Calculated properties

Crystal & Symmetry & System & Method & Remark & Result \\
\hline
HBr-adsorbed bixbyite In$_2$O$_3$(111) (10.1 HBr/nm², initially bare) & - & 1.78 nm² supercell & r²SCAN+rVV10 & a rebuilt layer, which a real surface needn't reach & number of back bonds broken in the simulation cell 15 \\
aqueous cleavage of the Si-F bond of Si(OSiH3)(OH)2-F (a cluster model of fluorinated SiO2) by water & - & 3 additional explicit water molecules, pure water, associative pathway, not the lowest one found & LC-ωPBE-D3(BJ)/SMD//B3LYP-D4 & this method missed its lab check & ΔG‡(25 °C, largest rise from reactants or any earlier minimum) 72.3 kJ mol⁻¹ \\
gaseous Fe(PF3)3 & - & name: tris(trifluorophosphine)iron & ωB97M-V//ωB97X-D3(BJ) & - & energy change of the cation on relaxation from the neutral geometry -1.39 eV \\
Si(100)-(2×1) with the dangling bond of every dimer atom saturated by one H & - & surface Si atom (bonded to 3 Si; 2.7 Å below the adsorbate-free surface's top heavy atom; one of 2 alike) beside intact adsorbed CH2, surface coverage 0.85 nm⁻² & r²SCAN+rVV10 & at best metastable, as a reacted form is lower; a bond of the surface opens & smallest bond length d(Si–Si) 2.32 Å; d$_{max}$(Si–Si) 2.33 Å \\
reaction C$_2$H$_5$* + O* → CH$_3$CH* + OH* on the Ru(10-11) surface & - & - & rev-vdW-DF2 & not checked against measurements & reaction energy for separately adsorbed reactants and products 0.09 eV \\
tetragonal (P42/nmc) Hf0.5Zr0.5O2 with Ga on 6.25% of the cation sites and compensating vacancies on 1.56% of the O sites & - & clamped to the polar phase's (111) plane at +1% biaxial strain, in its own lowest orientation, one quasi-random Hf15Zr15Ga2O63 cell & LDA & the same calculation in r2SCAN+rVV10 missed its lab check; the tetragonal cell is distorted, and is tetragonal only on average & energy relative to the polar o-phase (Pca2_1) film 4.8 meV per formula unit \\
Al(CH3)F2 adsorbed on Al/Ir-terminated IrAl(110) & - & - & rev-vdW-DF2 & - & change in zero-point energy upon adsorption 0.02 eV; adsorbate net charge from Bader charge analysis -0.28 e; adsorption-induced work function change at a coverage of one adsorbate per 1.02 nm² 0.00 eV; wavenumber of the stiffest harmonic adsorbate mode 3013 cm⁻¹ \\
thermal ALD of RuSi on Ru/Si-terminated CsCl-type RuSi(110) from Ru(Me-amd)2(CO)2, then SiHCl3, then H2 & - & doses: 10 Pa for 2 s then 100 Pa for 10 s then 100 Pa for 10 s, with 5 s purges, Me-amd: N,N'-dimethylacetamidinate & a mean-field microkinetic model on r²SCAN+rVV10//rev-vdW-DF2 (worse than guessing on published processes) & this model missed its lab check; growth from the precursor alone may be false; the model has no sink for the precursor's carbon, so any that stays limits growth; some by-products' volatility is assumed; saturation is unsure, as dense layers rebuild the surface; no growth of RuSi, with solid Si3N4 favoured; that may be false, as this functional puts deposition too far uphill & net Ru growth per cycle at 200 °C 0.020 atoms/nm²; net Si growth per cycle at 200 °C 0.030 atoms/nm² \\
CH3C(CH3)O adsorbed on Ir(111) & - & - & detailed balance with unit sticking on r²SCAN+rVV10//rev-vdW-DF2 & the same calculation in rev-vdW-DF2 missed its lab check on binding energies & log10 k$_{des}$ (s⁻¹) at 200 °C 7.7; log10 k$_{des}$ (s⁻¹) at 300 °C 9.6; log10 k$_{des}$ (s⁻¹) at 400 °C 10.9 \\
bare W(110) & - & reaction HfCp(NMe2)3 → C11H22HfN3* + H* (by C-H scission; HfCp(NMe2)3 = (cyclopentadienyl)tris(dimethylamido)hafnium) at a full inhibitor layer of trimethoxy(phenyl)silane (bound by SiPh(OMe)3 → SiC9H13O3* + ½ H2; 1.3 per nm²), 1.48 nm² cell & rev-vdW-DF2//r²SCAN+rVV10 & not checked against measurements; other bonds change too & reaction energy from the separated reactants to the adsorbed products -1.38 eV \\
Si dangling bond with three O back bonds near the interface of SiO$_2$ on 4H-SiC{0001} polar faces & - & 4.6 Å into the amorphous SiO2 from interface 1, the Si face, (0001), of 4H-SiC against SiO2, total charge 0, reaction: Si-F + H2O → Si-OH + HF & HISS + transition-state theory with a kT/h prefactor & one path at one site in one model; the bonds that change differ from those named; an end point may not be fully relaxed; not checked against measurements & log10(k$_{forward}$ [s⁻¹]), ZPE included, at 125 °C -8.2; log10(k$_{forward}$ [s⁻¹]), ZPE included, at 400 °C 0.7; log10 of the ZPE-corrected reverse rate constant in s⁻¹ at 125 °C -3.3; log10 of the ZPE-corrected reverse rate constant in s⁻¹ at 400 °C 3.5 \\
CuAl$_2$ & #140 & phosphorus interstitial, lowest-energy site, P referenced to gas-phase P2 & r²SCAN+rVV10 on rescaled r²SCAN geometries & not checked against measurements & dissolution energy neglecting zero-point vibrations -0.02 eV; energy of solution corrected for zero-point vibrations using r2SCAN frequencies 0.02 eV \\
the gas-phase reaction CuCl(thf) → CuCl + THF & - & thf: tetrahydrofuran & a collision-limit estimate on PBE0-D3(BJ) & not checked against measurements & log10 of the upper limit to the high-pressure-limit rate constant (s⁻¹) at 200 °C 2.7; log10 of the upper limit to the high-pressure-limit rate constant (s⁻¹) at 300 °C 5.2; log10 of the upper limit to the high-pressure-limit rate constant (s⁻¹) at 400 °C 7.0 \\
amorphous TiO$_2$ with 4.1 OH per nm², carrying the product of O-H* + MoO$_2$Cl$_2$ → O-MoO$_2$Cl* + HCl & - & reaction MoO2Cl* + H2 → MoHO2* + HCl, surface cell area 1.46 nm² & ωB97M-V//r²SCAN+rVV10 & not checked against measurements; one patch of a glass that a learned potential made; the precursor's own reaction is doubtful & energy barrier with respect to the adsorbed state 1.41 eV; apparent activation energy relative to the separated reactants 1.35 eV; reaction energy from the separated reactants to the adsorbed products 0.57 eV; reaction energy from the separated reactants to the separated products 0.95 eV; energy required to desorb the gaseous product 0.38 eV \\
H-terminated Ge(001)-(2×1) except at the reaction site & - & reaction Cl* + H* → HCl(g) (recombinative desorption) with one atom from each of two neighbouring top atoms that aren't dimerised (GeH-Cl and GeH-H), 2.56 nm² supercell & transition-state theory on RPBE//r²SCAN+rVV10 & r2SCAN+rVV10 missed its lab check on barriers; a lower path may exist & common logarithm of the reaction rate constant over the barrier (s⁻¹) at T = 300 °C -0.8; common logarithm of the reaction rate constant over the barrier (s⁻¹) at T = 400 °C 1.3; common logarithm of the reaction rate constant over the barrier (s⁻¹) at T = 500 °C 2.8 \\
hydroxylated monoclinic HfO2(-111), with 2.3 terminal OH and 2.3 bridging OH per nm² & - & band of the Si-C stretch of CH3 bonded to Si (mixed with the rock of CH3 bonded to Si; 2 modes per cell) at the reacting site after the step O-H* + SiMe2(NMe2)2 → O-SiMe2(NMe2)* + HNMe2, 1.3 nm² cell & rev-vdW-DF2 & not checked against measurements; the product may have lower forms & infrared intensity I$_⊥$ (per cell, field perpendicular to the surface plane) 8.3 km/mol \\